* Sc1 Zr5 [P-62m, No. 189]: r2SCAN imaginary part of the interband dielectric function at 0.5 eV 53, imaginary part of the interband dielectric function at 0.75 eV 64, imaginary part of the interband dielectric function at 1 eV 46, imaginary part of the interband dielectric function at 1.25 eV 34, imaginary part of the interband dielectric function at 1.5 eV 34, imaginary part of the interband dielectric function at 2 eV 27
* Ga2 Mg1 Rh2 Zn2 [R-3m, No. 166]: r2SCAN imaginary part of the interband dielectric function at 3 eV 13, imaginary part of the interband dielectric function at 5 eV 7.2